formula & case & functional & E_vac − E_F [eV] \\
\hline
Pt3Ga & (101) film, about 9 Å thick, with Co for the outermost Pt & EV93 & 4.21 \\